Calculated properties

| formula | symmetry | system | method | remark | result |
|---|---|---|---|---|---|
| the aqueous cleavage of the Si-N bond of Si(NH2)3-NH2 (a cluster model of silicon nitride) by acid hydrolysis with H3O⁺ | - | 2 further explicit waters, etchant at 1 mol/L, associative path | ωB97M-V/C-PCM//B3LYP-D4 | this method missed its lab check | Gibbs free energy of the reactant complex relative to the separated reactants at 25 °C -38.2 kJ mol⁻¹; free energy of the Si–O bond-forming transition state TS1 relative to the isolated reactants at 25 °C -31.0 kJ mol⁻¹; Gibbs free energy of the first intermediate (adduct) relative to the separated reactants at 25 °C -39.2 kJ mol⁻¹; G(TS2, 3 H transfers) − G(separated reactants) at 25 °C -26.2 kJ mol⁻¹; ΔG(IM2) relative to isolated reactants (adduct, T = 25 °C) -109.5 kJ mol⁻¹; TS3 free energy vs. free reactants (Si-N bond rupture, 25 °C) -79.1 kJ mol⁻¹ |
| Si2Cl6 decomposition (Si2Cl6* → 2 SiCl3*) on Si-terminated NiSi2(111) predosed with 5.2 CH2CHCH2 per nm² | - | 1.15 nm² cell | harmonic transition-state theory on RPBE//rev-vdW-DF2 | the layer has a lower arrangement that the search missed; the barrier may be too high, as the path starts above the reactants' lowest state; the surface itself rearranges; the layer rearranges into a higher form than its reference, and a lower one may exist; the search may have missed a lower arrangement of the layer; the barrier may be too low, as DFT didn't follow the whole path; may be too fast, as any rise to the separated fragments isn't counted | log10 of the reactive sticking coefficient at 300 °C, neglecting site blocking by the layer -83.8 |
| hexacoordinate site on the (100) face of ScF3 | - | ligand transfer F* + HCl → Cl* + HF, which hands Cl to a top Sc atom (originally bonded to 6 F), 1.62 nm² cell | transition-state theory on r²SCAN+rVV10 | this method missed its lab check on barriers; a barrierless path may exist; a higher saddle may lie on the way; a lower path may exist; the products lie above the transition state | log10 of the gas-surface reaction rate per open site in s⁻¹ at 1 Torr and 350 °C, gas phase as the initial state 4.5 |
| gaseous WOF4(AsH3) | - | name: (arsine)tetrafluorooxotungsten | binary-encounter-Bethe (BEB) theory on G0W0 levels//ωB97X-D3(BJ) | not checked against measurements | electron-impact total ionization cross section (TICS) at 100 eV 14.7 Å²; electron-impact total ionization cross section (TICS) at 200 eV 12.8 Å²; electron-impact total ionization cross section (TICS) at 500 eV 8.09 Å²; electron-impact total ionization cross section (TICS) at 1000 eV 5.07 Å² |
| amorphous InGaZnO_x (In/Ga/Zn molar ratio 2/3/1) | - | O atom (neighbours Zn at 1.89 Å (which has 4 O), In at 2.04 Å (4 O), In at 2.20 Å (6 O)), defect-free, quenched sample 3, 1 eV broadening, energy scale calibrated to ZnO's measured peak | r²SCAN with half a core hole | not checked against measurements; a learned potential made the glass | O K-edge absorption cross section at the 1st of 3 peaks 0.91 Mb; peak absorption cross section at the oxygen K edge (2nd peak out of 3) 0.69 Mb; oxygen K-edge X-ray absorption cross section at peak 3 of 3 0.76 Mb |
| Nb4N3 | I4/mmm | Mn migration by the vacancy mechanism, on Nb's site, paired with a vacancy of Nb | PBEsol on r²SCAN geometries | - | m_Mn at the TS 2.20 μ_B |
| gallium phosphide | - | diffusion of Ga-site Sn via Ga vacancies, path: the lowest for long-range travel, charge -2 | DFT-r2SCAN | not checked against measurements | E_m 2.29 eV |
| As vacancy near the interface of pseudomorphic In0.5Ga0.5As on InP(001) | - | 3.7 Å into the In0.5Ga0.5As from interface 1, at a site bonded to 2 Ga + 2 In | DFT-HSE06 | one site in one model; not converged with the cell's size; this method missed its lab check | effective correlation energy U (negative for negative-U behavior), charge state 0 -0.11 eV; effective correlation energy U (negative for negative-U behavior), charge state -1 0.50 eV |